Calculated properties

crystal  case  functional  remark  ¹¹⁵In C_Q [MHz]
amorphous InGaZnO4 (cooled at 270 K/ps)  In atom (bonded to 6 O; to 5 O without the defect; 2.59 Å from the defect) at interstitial H (charge -1; as a hydroxyl; nearest metals Zn at 2.4 Å, Zn at 2.4 Å, In at 2.5 Å, Ga at 2.6 Å and In at 2.6 Å)  HSE06 on r²SCAN geometries  such values missed their lab check, which had only other elements; a learned potential made the glass; metals trap two of the electrons, and in HSE06 such forms are almost never as stable as charge +1; the sign means little, as η is near 1  -138